Formula; Space group; Case; Functional; Remark; Result
hafnium diboride; P6/mmm, no. 191; Sc dissolved, chemical-potential range limited by precipitation of the pure elements or by vacancies forming spontaneously, without other compounds as competing phases; r2SCAN; "this method missed its lab check; may not be converged with the cell's size; this route is in doubt"; "Hf-rich equilibrium activation enthalpy of diffusion via V_Hf, with its most stable site as the zero of energy 11.31 eV; activation energy for Hf-vacancy-mediated diffusion at equilibrium under B-rich conditions, referenced to the most stable site 8.10 eV"
hafnium mononitride; Fm-3m, no. 225; Cd dissolved, chemical-potential range limited by precipitation of the pure elements or by vacancies forming spontaneously, without other compounds as competing phases; optB86b-vdW on r2SCAN geometries; the same calculation in r2SCAN missed its lab check; "Hf-rich equilibrium activation enthalpy of diffusion via V_Hf, with its most stable site as the zero of energy 5.91 eV; activation energy for N-vacancy-mediated diffusion at equilibrium under Hf-rich conditions, referenced to the most stable site 5.51 eV; activation energy for Hf-vacancy-mediated diffusion at equilibrium under N-rich conditions, referenced to the most stable site 4.25 eV; N-rich equilibrium activation enthalpy of diffusion via V_N, with its most stable site as the zero of energy 10.49 eV"
hafnium monocarbide; Fm-3m, no. 225; Sb dissolved, chemical-potential range limited by precipitation of the pure elements or by vacancies forming spontaneously, without other compounds as competing phases; optB86b-vdW on r2SCAN geometries; "the same calculation in r2SCAN missed its lab check; this route is in doubt"; "Hf-rich equilibrium activation enthalpy of diffusion via V_Hf, with its most stable site as the zero of energy 13.00 eV; activation energy for Hf-vacancy-mediated diffusion at equilibrium under C-rich conditions, referenced to the most stable site 10.09 eV"